DFT results

Calculations on the gas-phase reaction Ru(EtCp)(dmpd) → Ru(EtCp) + dmpd (dmpd: 2,4-dimethylpentadienyl) with a collision-limit estimate on r²SCAN-D4//PBE0-D3(BJ) with Lindemann falloff (remark: not checked against measurements) yield a log10 of an upper bound on the rate constant in s⁻¹ at 300 °C, in 100 Pa of N₂ of -23.6.
Calculations on the reaction CH2NCH* → CH2* + HCN* on Hf/N-terminated HfN(100) with optB88-vdW//rev-vdW-DF2 (remark: not checked against measurements; the program warned about an electronic state) yield an energy of reaction with all species adsorbed separately of -0.22 eV.
With optB88-vdW//rev-vdW-DF2, we obtain for Ti(NH)I/TiN(100) with mixed N/Ti termination (remark: the same calculation in rev-vdW-DF2 missed its lab check) a ΔE_form (ref. Ti(s), HI(g), NH₃(g), H₂(g)) of -2.71 eV.
With RPBE, we obtain for Si substituting for Mo at the coincidence interface of tetragonal MoSi2(110) with Ru(0001) (one antisite atom per 1.24 nm², matched at 7:19 surface cells, rotated by 4.2°, Ru strained by 1.6% and 1.3%) (remark: not checked against measurements; an idealized interface, with no sites tried inside the Ru; a lower structure may exist; a lower, rearranged form isn't counted) a segregation energy at the most stable site, relative to a substitutional site in bulk MoSi₂ (negative = favorable segregation) of -3.61 eV.
With harmonic transition-state theory on RPBE//rev-vdW-DF2, we obtain for the reaction CH2CHCH* → C2H2* + CH2* on Si-terminated IrSi(011) (axes b < a < c) a log10 of the forward rate coefficient in s⁻¹ at 200 °C of -3.2, a log10 of the forward rate coefficient in s⁻¹ at 300 °C of -0.4, a log10 of the forward rate coefficient in s⁻¹ at 400 °C of 1.6 and a log10 of the reverse rate constant in s⁻¹ at 300 °C, per site at unit coverages of 5.5.
With transition-state theory on PBEsol with r²SCAN+rVV10's prefactor, we obtain for one adsorbed Pt atom on an W(110) substrate (remark: the same calculation in r2SCAN+rVV10 missed its lab check on barriers) a hopping rate per path in the easiest direction at 25 °C of 12 s⁻¹, a hopping rate per path in the easiest direction at 100 °C of 1700 s⁻¹, a hopping rate per path in the easiest direction at 250 °C of 510000 s⁻¹ and a hopping rate per path in the easiest direction at 400 °C of 1.2e+07 s⁻¹.
Calculations on barium-site gallium (Ga_Ba) in rhombohedral BaTiO₃ with r2SCAN yield a nearest-neighbour Ga–O distance, charge state +1 of 1.91 angstrom, a displacement of Ga from the lattice site in charge state +1 of 1.28 angstrom, a nearest-neighbour Ga–O distance, charge state -1 of 2.51 angstrom and a displacement of Ga from the lattice site in charge state -1 of 0.32 angstrom.
Calculations on Ti6/Mo(110) (unreacted with the surface) with RPBE (remark: the same calculation in r2SCAN+rVV10 missed its lab check) yield an energy of the heaped or upright form less the flat-lying form of 1.81 eV.
With r²SCAN+rVV10, we obtain for one Ar atom in organosilicate glass (SiCOH) with CH3/Si = 2/3 (Si₂₇C₁₈O₄₅H₅₄ model) (at one cell's bottleneck, centred 1.14 Å from the nearest atom of the undisturbed glass, closest contact Ar to H 2.66 Å, at the transition state) (remark: the glass is a bond-switching model) a highest harmonic frequency from the guest-only partial Hessian of 150 cm-1 and a 2nd highest guest harmonic frequency in the frozen-host approximation of 100 cm-1.
With CCSD(T)//ωB97X-D3(BJ), we obtain for gas-phase dissociative attachment (e + B(SiH₃)Cl₂ → SiH₃⁻ + BCl₂) (remark: not checked against measurements) a thermochemical onset at 0 K of 2.29 eV.
With a collision-limit estimate on ωB97M(2)//PBE0-D3(BJ), we obtain for the gas-phase reaction NHI2 → NI2 + H (remark: not checked against measurements) an upper limit of log10 k∞ (k∞ in s⁻¹) at 200 °C of -23.3, an upper limit of log10 k∞ (k∞ in s⁻¹) at 300 °C of -16.4 and an upper limit of log10 k∞ (k∞ in s⁻¹) at 400 °C of -11.4.
With transition-state theory on HSE06-D3(BJ)//r²SCAN+rVV10, we obtain for the reaction O-H* + Al(iBu)3 → O-Al(iBu)2* + isobutane (Al(iBu)3 = triisobutylaluminium) on methylated amorphous SiO₂ with 2.8 Si-CH₃/nm² and 1.4 OH/nm² (model of SiOCH) (1.45 nm² cell, gas at 10 Pa) (remark: r2SCAN+rVV10 missed its lab check on sticking probabilities; crowded by its periodic images; one patch of a glass that a learned potential made; the slab may have a lower form) a log10 of the net rate per site in s⁻¹ at 150 °C, for this reaction in the absence of competing ones of 4.3, a log10 of the net rate per site in s⁻¹ at 250 °C, for this reaction in the absence of competing ones of 4.2, a log10 of the net rate per site in s⁻¹ at 350 °C, for this reaction in the absence of competing ones of 4.2 and a log10 of the net rate per site in s⁻¹ at 450 °C, for this reaction in the absence of competing ones of 4.1.